Calculated properties

- Σ51 (551)[1-10] symmetric tilt grain boundary in CsCl-type RuAl: r²SCAN + Landauer transport (remark: this method missed its lab check on pure metals' clean boundaries) specific resistance 0.516 fΩ m², mean electron reflection probability 41.4 %, Landauer conductance per area 0.8026 ×10¹⁵ S/m²
- junction of face-centered cubic aluminum (111) with IrAl(110) in the CsCl structure, layers bottom-up, 13:7 surface cells, max. strain 1.1%, close-packed directions parallel: r²SCAN + Landauer transport (remark: this method missed its lab check on sharp joins of pure metals; an idealized interface) specific resistance 3.76 fΩ m², mean electron reflection probability (incident from the lower Al) 87.7 %, mean electron reflection probability (incident from the upper IrAl) 42.1 %, Landauer conductance per area 0.1726 ×10¹⁵ S/m²
- Al substituting for Ir at the asymmetric 52.2° grain boundary (3 -4 0)/(2 -11 10) (Σ75) in CsCl-type IrAl, lowest arrangement found, 5.95 antisite atoms per nm²: PBEsol + Landauer transport (remark: the same calculation in r2SCAN missed its lab check on pure metals' clean boundaries; a lower structure may exist; may not be converged) specific resistance 13.5 fΩ m², mean electron reflection probability 81.5 %, Landauer conductance per area 0.06024 ×10¹⁵ S/m²
- fcc Rh(111) / 1 atomic plane of bcc W(110) / fcc Rh(111) junction, lowest layer named first, shared in-plane supercell holding 6:5:6 surface cells, peak strain 2.6%, angle between close-packed rows across the lower interface 19°, across the upper 19°, metal on the two sides in twinned orientations: PBEsol + Landauer transport (remark: the same calculation in r2SCAN missed its lab check on sharp joins of pure metals; an idealized interface; a layer is distorted or partly rebuilt) specific resistance 0.925 fΩ m², mean electron reflection probability 67.2 %, Landauer conductance per area 0.7266 ×10¹⁵ S/m²
- Σ99 (7 7 10)[1-10] symmetric tilt grain boundary in bcc Ta: PBEsol + SOC + Landauer transport (remark: the same calculation in r2SCAN missed its lab check; may depend on the cell's size) specific resistance 0.629 fΩ m², mean electron reflection probability 52.5 %, Landauer conductance per area 0.8346 ×10¹⁵ S/m²
- (0001) hcp Ti/(110) bcc Mo heterojunction, layers bottom-up, 14:15 surface cells, max. strain 0.7%, close-packed directions parallel: LDA + Landauer transport (remark: the same calculation in r2SCAN missed its lab check; an idealized interface; may not be converged; its magnetic state is unsure) specific resistance 2.33 fΩ m², mean electron reflection probability (incident from the lower Ti) 59.8 %, mean electron reflection probability (incident from the upper Mo) 76.1 %, Landauer conductance per area 0.2910 ×10¹⁵ S/m²
- the Σ83 (735)[11-2] symmetric tilt grain boundary in fcc Ag: LAK + Landauer transport (remark: the same calculation in r2SCAN missed its lab check) specific resistance 0.209 fΩ m², mean electron reflection probability 15.5 %, Landauer conductance per area 0.7431 ×10¹⁵ S/m²
- symmetric tilt boundary on the (33-62) plane of hcp ruthenium, rotation axis [1-100]: r²SCAN + Landauer transport (remark: this method missed its lab check) specific resistance 0.550 fΩ m², mean electron reflection probability 45.7 %, Landauer conductance per area 0.8309 ×10¹⁵ S/m²
- asymmetric Σ3 [1-10] tilt grain boundary with (11 11 -1)/(115) boundary planes in fcc Al: LAK + Landauer transport (remark: the same calculation in r2SCAN missed its lab check) specific resistance 0.249 fΩ m², mean electron reflection probability (incident from the (11 11 -1) grain) 23.5 %, mean electron reflection probability (incident from the (115) grain) 27.8 %, Landauer conductance per area 1.029 ×10¹⁵ S/m²
- (0001) hcp Ti/(110) bcc W heterojunction, layers bottom-up, 14:15 surface cells, max. strain 1%, close-packed directions parallel: PBEsol + Landauer transport (remark: the same calculation in r2SCAN missed its lab check; an idealized interface; may not be converged; its magnetic state is unsure) specific resistance 2.72 fΩ m², mean electron reflection probability (incident from the lower Ti) 64.8 %, mean electron reflection probability (incident from the upper W) 71.8 %, Landauer conductance per area 0.2509 ×10¹⁵ S/m²
- bcc W(110)/fcc Cu(111) interface with 7 O atoms/nm², bottom-to-top order, 14:18 surface-cell match, maximum strain 1.3%, 6° twist between close-packed rows of successive crystals: LAK + Landauer transport (remark: the same calculation in r2SCAN missed its lab check on sharp joins of pure metals; an idealized interface) specific resistance 1.99 fΩ m², mean electron reflection probability (incident from the lower W) 54.7 %, mean electron reflection probability (incident from the upper Cu) 71.6 %, Landauer conductance per area 0.3174 ×10¹⁵ S/m²
- the asymmetric 51.7° grain boundary (6 -8 5)/(2 0 -1) (Σ25) in bcc Mo: PBEsol + Landauer transport (remark: the same calculation in r2SCAN missed its lab check) specific resistance 0.912 fΩ m², mean electron reflection probability 53.1 %, Landauer conductance per area 0.5827 ×10¹⁵ S/m²